According to r2SCAN meta-GGA, LiCa2AgAs2 (Pmc21) has a density-of-states mass of the electrons of 0.60 mₑ, an electron mass in the lightest direction of 0.32 mₑ, an electron mass in the heaviest direction of 1.23 mₑ, an electrons' distance to the next band at their edge of 0.74 eV, a density-of-states mass of the holes of 0.38 mₑ and a hole mass in the lightest direction of 0.14 mₑ. According to r2SCAN+rVV10, GeAs2S (Pmn21, #31) has a density-of-states mass of the electrons of 0.42 mₑ, an electron mass in the lightest direction of 0.12 mₑ, an electron mass in the heaviest direction of 1.29 mₑ, an electrons' distance to the next band at their edge of 1.63 eV, a density-of-states mass of the holes of 1.28 mₑ and a hole mass in the lightest direction of 0.24 mₑ. At the r2SCAN+rVV10 level, Bi2SrBaLi2 (P-6m2, #187) shows a density-of-states mass of the electrons of 1.23 mₑ, an electron mass in the lightest direction of 0.31 mₑ, an electron mass in the heaviest direction of 1.26 mₑ, an electrons' distance to the next band at their edge of 0.29 eV, a density-of-states mass of the holes of 0.35 mₑ and a hole mass in the lightest direction of 0.12 mₑ. At the r2SCAN meta-GGA level, Mo2CsSbO8 (Pcc2, #27) shows a density-of-states mass of the electrons of 6.14 mₑ, an electron mass in the lightest direction of 2.17 mₑ, an electron mass in the heaviest direction of 13.82 mₑ, an electrons' distance to the next band at their edge of 0.08 eV, a density-of-states mass of the holes of 2.62 mₑ and a hole mass in the lightest direction of 0.63 mₑ. According to r2SCAN+rVV10, Pt2PdK2Se4 (Fmmm, #69) has a density-of-states mass of the electrons of 1.22 mₑ, an electron mass in the lightest direction of 0.28 mₑ, an electron mass in the heaviest direction of 2.52 mₑ, an electrons' distance to the next band at their edge of 0.75 eV, a density-of-states mass of the holes of 0.74 mₑ and a hole mass in the lightest direction of 0.36 mₑ. According to r2SCAN+D4, AlGeTe3 (P-1, #2) has a density-of-states mass of the electrons of 0.70 mₑ, an electrons' least distance to the next band, among the states near their edge of 0.73 eV, an electron mass in the lightest direction of 0.23 mₑ, an electron mass in the heaviest direction of 0.89 mₑ, an electrons' distance to the next band at their edge of 0.90 eV and a density-of-states mass of the holes of 1.99 mₑ. At the r2SCAN meta-GGA level, NbCu2AgSe4 (P-42m, #111) shows a density-of-states mass of the electrons of 1.176 mₑ, an electron mass in the lightest direction of 1.032 mₑ, an electron mass in the heaviest direction of 1.655 mₑ, an electrons' distance to the next band at their edge of 0.74 eV, a density-of-states mass of the holes of 1.51 mₑ and a hole mass in the lightest direction of 0.549 mₑ. At the r2SCAN+rVV10 level, SbSeI (Pnma, #62) shows a density-of-states mass of the electrons of 1.03 mₑ, an electron mass in the lightest direction of 0.20 mₑ, an electron mass in the heaviest direction of 1.02 mₑ, an electrons' distance to the next band at their edge of 0.11 eV, a density-of-states mass of the holes of 3.58 mₑ and a hole mass in the lightest direction of 0.92 mₑ.